First-principles data

Compound  Theory  Remark  Δz of Si above the outermost atomic plane (q = +1) [Å]  Si Bader charge, charge state +1 [e]  net spin polarization N_↑ − N_↓ in the 0 charge state [Bohr magnetons]  Shortest Si–S interatomic distance at charge 0 [Å]  Δz of Si above the outermost atomic plane (q = 0) [Å]  Si Bader charge, charge state 0 [e]
Si adsorbed on free-standing single-layer 2H-MoS$_{2}$  HSE06  such sites, shapes and spins missed their lab check  1.67  0.95  2  2.17  2.18  0.55